Computed values

| compound | space group | system | method | volume [Å³ per atom] |
|---|---|---|---|---|
| CuAlAsBr | I212121 | -0.8% biaxial strain in the (001) plane | DFT-PBE | 25.6 |